{"formula": "IrZrP", "sg": "P31m, no. 157", "case": "Ru_{Ir}, site fraction 1/9", "xc": "MACE-MPA-0 (machine-learned potential)", "energy of substitution [eV]": -0.10}
{"formula": "Ag8As(100) surface", "sg": "I4/mmm, no. 139", "case": "8.7 Å thick film", "xc": "LDA", "density of states within about 0.2 eV of the Fermi energy [states/eV per atom]": 0.359}
{"formula": "La4Ag3Sn", "sg": "I4/mmm", "case": "In substituting for Sn, 1 in 4", "xc": "HSE06", "energy of substitution [eV]": 0.61}
{"formula": "nickel germanate", "sg": "Fd-3m, no. 227", "case": "Be_{Ni}, site fraction 1/8", "xc": "HSE06", "computed widest band gap in the vicinity of the Fermi level [eV]": 3.691, "computed highest occupied to lowest unoccupied eigenvalue gap [eV]": 3.691, "total spin moment per cell [Bohr magnetons]": 14, "maximum local spin moment [Bohr magnetons]": 1.733}
{"formula": "InGeTe3", "sg": "P21/m, no. 11", "xc": "LDA", "density of states within about 0.2 eV of the Fermi energy [states/eV per atom]": 0.391}
{"formula": "BiY4Te3", "sg": "Cmmm, no. 65", "case": "V_{Bi} (q = 0), 32-atom supercell, elemental reference states", "xc": "PBEsol", "energy of formation [eV]": 2.82}
{"formula": "Fe3Co2Pd", "sg": "P4/mmm", "xc": "HSE06", "density of states within about 0.2 eV of the Fermi energy [states/eV per atom]": 0.197, "degree of spin polarisation around EF [%]": -0.87, "maximum local spin moment [Bohr magnetons]": 3.463}
{"formula": "Al4CuCo2Ru(100) surface", "sg": "I4/mmm, no. 139", "case": "3.9 Å thick film", "xc": "PBEsol", "degree of spin polarisation around EF [%]": -16.95, "maximum local spin moment [Bohr magnetons]": 0.603}
{"formula": "LaRh6Ge3As", "sg": "P-6m2", "case": "Al substituting for Ge, 1 in 9", "xc": "r²SCAN", "a [Å]": 7.159, "lattice parameter c [Å]": 3.905, "mean dopant–neighbour distance over the 6 closest atoms [Å]": 2.547, "ΔV_atom/V_atom [%]": -0.045}
{"formula": "Mg8LaZn4", "sg": "C2/m", "case": "Li substituting for Mg (12-fold site), 1 in 16", "xc": "MS0", "remark": "doubtful", "density of states within about 0.4 eV of the Fermi energy [states/eV per atom]": 0.353}
{"formula": "ZnCuP2O7", "sg": "C2, no. 5", "case": "F_{O} (site 1 of 4), site fraction 1/28", "xc": "r2SCAN+rVV10", "total spin moment per cell [Bohr magnetons]": 3}
{"formula": "Co2NbMg", "case": "slab cut parallel to the (110) plane, ≈9-Å-thick layer", "xc": "optB86b-vdW", "magnetization M [μ_B/atom]": 0.00}